Simulation summary

At the DFT-r2SCAN level, an In atom (bonded to 6 O; 3.30 Å from the defect) at an O vacancy holding two H (charge 0; as two H on metals; the missing O was bonded to 2 In and 1 Zn; nearest metals In at 2.0 Å, In at 2.4 Å, Zn at 3.2 Å, Ga at 3.3 Å and Ga at 3.6 Å) in InGaZnO4 (amorphous) (remark: such values missed their lab check, which had only other elements; a learned potential made the glass) shows a ¹¹⁵In NMR quadrupolar coupling parameter C_Q of -216 MHz and a η (EFG) of 0.22.